DFT results

## tetragonal Fe1 Ga2 Ni5 (#139), (100) facet, 9.2 Å thick
r2SCAN meta-GGA results
surface energy per unit area: 1.86 J m-2

## CoCu2Al2 (I4mm), (110) surface, 8.4 Å film
MACE-MPA-0 (machine-learned potential) results
surface energy per unit area: 1.39 J m-2

## orthorhombic Ge4 La2 Pd1 Rh1 (#38), (110) facet, 7.7 Å thick
HSE06 hybrid DFT results
remark: doubtful: it includes the strain energy of another functional's geometry
surface energy per unit area: 1.19 J m-2

## ScRh2Si2 (I4/mmm), (100) surface, 5.9 Å film
r2SCAN meta-GGA results
surface energy per unit area: 2.12 J m-2

## CaTi2WO8 (C2/m), (110) surface, 14.1 Å film
HSE06 hybrid DFT results
surface energy per unit area: 0.92 J m-2

## Sc4PdNi2Zn (R-3m), (10-10) surface, 6.5 Å film
r2SCAN+rVV10 results
remark: doubtful: it includes the strain energy of another functional's geometry
surface energy per unit area: 1.74 J m-2

## tetragonal Pt1 Ta1 (#129), (110) facet, 7.1 Å thick
EAM (force field) results
surface energy per unit area: 1.97 J m-2

## tetragonal Au5 Ge1 Zn4 (#123), (110) facet, 9.1 Å thick
HISS results
remark: doubtful: it includes the strain energy of another functional's geometry
surface energy per unit area: 0.72 J m-2

## tetragonal Al1 N1 Ni1 Sc1 (#129), (100) facet, 5.0 Å thick
r2SCAN meta-GGA results
surface energy per unit area: 1.85 J m-2

## Hf2CuGe (P21/m), (010) surface, 5.6 Å film
MACE-MPA-0 (machine-learned potential) results
surface energy per unit area: 1.74 J m-2

## monoclinic cobalt phosphosulfide (#14), (010) facet, 8.0 Å thick
r2SCAN meta-GGA results
surface energy per unit area: 1.54 J m-2

## V5Cr (Cmmm), (100) surface, 6.2 Å film
HSE06 hybrid DFT results
remark: doubtful: it includes the strain energy of another functional's geometry
surface energy per unit area: 3.05 J m-2

## hexagonal sodium peroxide (#194), (11-20) facet, 5.5 Å thick
MACE-MPA-0 (machine-learned potential) results
surface energy per unit area: 0.71 J m-2

## tetragonal Co1 Ti4 Zr1 (#123), (110) facet, 4.2 Å thick
SevenNet-l3i5 (machine-learned potential) results
surface energy per unit area: 1.25 J m-2

## tetragonal Co2 Mo1 Pt1 (#119), (100) facet, 5.5 Å thick
HSE06 hybrid DFT results
remark: doubtful: it includes the strain energy of another functional's geometry
surface energy per unit area: 2.37 J m-2

## monoclinic Al2 In3 P5 (#12), (110) facet, 14.1 Å thick
HSE06 hybrid DFT results
remark: doubtful: it includes the strain energy of another functional's geometry
surface energy per unit area: 0.60 J m-2

## Ca2Au2Cu (Immm), (100) surface, 4.2 Å film
DFT (PBEsol) results
surface energy per unit area: 0.98 J m-2

## ScPdNiGa (F-43m), (110) surface, 6.5 Å film
SevenNet-l3i5 (machine-learned potential) results
surface energy per unit area: 0.96 J m-2

## trigonal Bi1 Cs1 Na2 (#164), (10-11) facet, 8.9 Å thick
HSE06 hybrid DFT results
surface energy per unit area: 0.26 J m-2

## tetragonal Al1 As2 B1 (#115), (100) facet, 12.8 Å thick
DFT-LDA results
remark: doubtful: it includes the strain energy of another functional's geometry
surface energy per unit area: 1.01 J m-2

## LaFeIrSi2 (I-4m2), (100) surface, 8.1 Å film
HSE06 hybrid DFT results
remark: doubtful: it includes the strain energy of another functional's geometry
surface energy per unit area: 1.15 J m-2

## cubic Co1 Hf1 Rh1 Sc1 (#216), (110) facet, 4.5 Å thick
HSE06 hybrid DFT results
remark: doubtful: it includes the strain energy of another functional's geometry
surface energy per unit area: 1.87 J m-2

## monoclinic K2 Sn3 Te5 (#12), (100) facet, 6.8 Å thick
r2SCAN meta-GGA results
surface energy per unit area: 0.15 J m-2

## TiRh2Al3 (P4/mmm), (110) surface, 8.3 Å film
r2SCAN meta-GGA results
surface energy per unit area: 1.96 J m-2

## RuPt2Au (R-3m), (11-20) surface, 5.5 Å film
DFT (PBEsol) results
surface energy per unit area: 2.21 J m-2

## triclinic Al1 Cu5 Pt4 (#2), (100) facet, 8.4 Å thick
MACE-MPA-0 (machine-learned potential) results
surface energy per unit area: 1.59 J m-2

## cubic Pd12 W1 (#204), (001) facet, 7.3 Å thick
HSE06 hybrid DFT results
remark: doubtful: it includes the strain energy of another functional's geometry
surface energy per unit area: 1.60 J m-2

## trigonal As1 Br6 Cd1 Tl1 (#149), (11-20) facet, 3.5 Å thick
HISS+SOC results
remark: doubtful: it includes the strain energy of another functional's geometry
surface energy per unit area: 0.10 J m-2

## trigonal Co2 Ir1 Ti3 (#164), (10-10) facet, 11.0 Å thick
SevenNet-0 (machine-learned potential) results
surface energy per unit area: 1.62 J m-2

## Na2CdTiO4 (I-4), (100) surface, 12.7 Å film
DFT (PBEsol) results
surface energy per unit area: 0.84 J m-2

## trigonal Ag2 S2 Sr1 (#164), (0001) facet, 20.7 Å thick
DFT (PBEsol) results
surface energy per unit area: 0.38 J m-2

## tetragonal Al2 Ni3 Zn1 (#123), (110) facet, 6.1 Å thick
HISS results
remark: doubtful: it includes the strain energy of another functional's geometry
surface energy per unit area: 1.76 J m-2